{"compound": "NaInNpBr6", "space_group": "P-31c", "method": "r2SCAN+rVV10", "calculated band gap [eV]": 0.7}
{"compound": "Ca2YVO6", "space_group": "P21/c, no. 14", "method": "r²SCAN", "distance to the next valence band [eV]": 0.00}
{"compound": "NaFe2(SO3)2(OH)·H2O", "space_group": "P-1, no. 2", "method": "r2SCAN+U+rVV10", "elastic constant (C45) [GPa]": 0.0, "elastic constant (C46) [GPa]": 0.9, "elastic constant (C56) [GPa]": -6.8}
{"compound": "Mn4In4Se5S5", "space_group": "Cm, no. 8", "method": "r2SCAN+rVV10", "shear modulus [GPa]": 17.3, "Young's modulus [GPa]": 45.2, "Poisson ratio": 0.31, "density [g/cm³]": 4.82, "hydrostatic bulk modulus [GPa]": 38.3, "universal anisotropy index": 1.5}
{"compound": "Ba2B6O9(OH)4", "space_group": "P21, no. 4", "method": "r²SCAN", "formation energy [eV per atom]": -2.4}
{"compound": "Ba4P2Se", "space_group": "I41/amd, no. 141", "method": "r2SCAN+rVV10", "hole mass (in the ab plane) [m_e]": 1.4, "hole mass (along c) [m_e]": 2.6}
{"compound": "mercury(II) selenide (HgSe)", "space_group": "P63/m, no. 176", "method": "r2SCAN+rVV10", "density [g/cm³]": 6.71, "lab value": "HgSe (F-43m): density 8.25 g/cm³ (300 K)"}
{"compound": "Ca2ScRh4As3", "space_group": "P-4m2, no. 115", "method": "r²SCAN", "shear modulus [GPa]": 46.1, "Young's modulus [GPa]": 123, "Poisson ratio": 0.34, "density [g/cm³]": 6.99, "hydrostatic bulk modulus [GPa]": 126, "universal anisotropy index": 0.34}
{"compound": "Ru5Al4Ge", "space_group": "P4/mmm, no. 123", "method": "r²SCAN", "wavelength (dip in reflectance) [nm]": 590, "reflectance (dip in reflectance) [%]": 24}
{"compound": "Ce2VO2Se2", "space_group": "C2/m, no. 12", "method": "r²SCAN", "magnetic moment [μB per atom]": 0.7}
{"compound": "YAu2Al4Si", "space_group": "P4/nmm, no. 129", "method": "r²SCAN", "formation energy [eV per atom]": -0.6}
{"compound": "La3Sc2", "space_group": "R-3m", "method": "r²SCAN", "shear modulus [GPa]": 20.1, "Young's modulus [GPa]": 49.5, "Poisson ratio": 0.23, "density [g/cm³]": 5.27, "hydrostatic bulk modulus [GPa]": 30.6, "universal anisotropy index": 1.8}